Within r2SCAN meta-GGA, Na6Si2S7 (No. 15) is found to have an average electron effective mass of 0.37 m_0.